Calculated properties

rev-vdW-DF2//r2SCAN+rVV10 gives the etch step (*O)2ZrF2 + HF(g) + H2O(g) → (*O)ZrF3···*OH + H2O(g) (HF adding across the Zr-O back bond, with H2O as the proton's relay; once the site has reacted with 1 HF; Zr in place of the reacting Si atom; the site also has a dative bond to *OH) on α-cristobalite SiO₂(101) surface with 4.9 single silanols/nm² (supercell cross-section 1.63 nm²) (remark: not checked against measurements; the product is barely a minimum) a reaction energy (from the separated reactants to the adsorbed products, before desorption) of -1.48 eV and a desorption energy of the gaseous product of 0.82 eV. optB88-vdW//rev-vdW-DF2 gives the reaction Ru(dmbd)(CO)3* → Ru(CH3C(CH)C(CH2)CH3)(CO)3* + H* on Ru(10-11) (dmbd: 2,3-dimethylbutadiene) (remark: this method puts whole depositions too far uphill) a reaction energy (each species adsorbed separately) of -0.48 eV.